Calculated properties

Q: What does RPA+ on HSE06's orbitals give for Li migration by the vacancy mechanism in ZnSe (zinc-blende, on Zn's site, paired with a vacancy of Zn, charge -3) (remark: The guest and the vacancy have formal charges of one sign, so they may repel, and be kept together only by the definition; this method missed its lab check)?
A: The barrier to long-range migration in 3D is 1.18 eV.

Task: estimate the DFT-r2SCAN result for the Li$_2$O$_2$(001) surface in C2/m (top layer Li, then O).
Answer: outward shift δz of outer Li atoms with respect to mid-slab -0.06 Å